{"formula": "N* on clean WC(0001) (W termination)", "case": "adsorbate surface density 1.14 × 10¹⁸ m⁻²", "xc": "rev-vdW-DF2", "shortest bond length between an N atom of the adsorbate and an W atom of the surface [Å]": 2.00}